Simulation summary

formula; symmetry; system; theory; result
rhombohedral Rb₃Au₃Sb₂; R3̄m; CB electrons; HSE06 with spin–orbit coupling; "absolute Seebeck coefficient S(T = 900 K) at doping level N = 1e+18 cm⁻³ -581 uV/K; absolute Seebeck coefficient S(T = 900 K) at doping level N = 1e+19 cm⁻³ -387 uV/K; absolute Seebeck coefficient S(T = 900 K) at doping level N = 1e+20 cm⁻³ -219 uV/K; absolute Seebeck coefficient S(T = 900 K) at doping level N = 1e+21 cm⁻³ -93 uV/K"
triclinic CuIrF₆; P1̄; at 600 K; DFT (r2SCAN); "lattice contribution to the thermal conductivity 2.6 W/(m K); isotopically pure κph 2.6 W/(m K); phonon thermal conductivity κph in grains of size 100 nm 2.3 W/(m K); lattice component of thermal diffusivity 0.80 mm²/s; constant-volume heat capacity 3.23 MJ/(m³ K); heat-capacity-weighted relative anharmonic linewidth (% of phonon frequency) 7.1"